clean GaSb(110), reaction AsH2C(CH3)3(g) → AsH2* + C(CH3)3* (dissociative adsorption; AsH2 goes to the Ga atom and C(CH3)3 to the Sb atom) at two bonded surface atoms (bare Ga and bare Sb), 1.58 nm² cell
functional: r2SCAN+rVV10
new As-Ga bond length in the product: 2.46 angstrom
new C-Sb bond length in the product: 2.24 angstrom